- Cs₅CuSb₂ [R-3m]: DFT-r2SCAN hole effective mass (harmonic mean over directions) 0.928 m0
- Pb₂SnS₃ [Pmmn], (110) facet, 11.7 Å thick layer: DFT-HSE06 electron affinity χ 3.24 eV